YInN2 (space group R-3m) / DFT (PBE) (remark: without LO-TO splitting) / highest optical phonon frequency at Γ 528 cm^-1
Ba2AlSbO6 (space group P4/mmm) / DFT (PBEsol) (remark: without LO-TO splitting) / highest optical phonon frequency at Γ 672 cm^-1
CoPt2Fe (space group R-3m) / PET-OMat-S (machine-learned potential) (remark: without LO-TO splitting) / highest optical phonon frequency at Γ 244 cm^-1
CrIr3 (space group Pm-3m) / DFT (LDA) (remark: without LO-TO splitting) / highest optical phonon frequency at Γ 192 cm^-1
AlInO3 (space group R-3c) / SevenNet-0 (machine-learned potential) (remark: without LO-TO splitting) / highest optical phonon frequency at Γ 654 cm^-1
alpha-SnO, +1.5% equibiaxial strain in (001) / PBE+D3(BJ) (remark: without LO-TO splitting) / highest optical phonon frequency at Γ 424 cm^-1
CsCl-type AlRu / optB88-vdW (remark: without LO-TO splitting) / highest optical phonon frequency at Γ 299 cm^-1
HfZrCN (space group P3m1) / DFT (PBE) (remark: without LO-TO splitting) / highest optical phonon frequency at Γ 682 cm^-1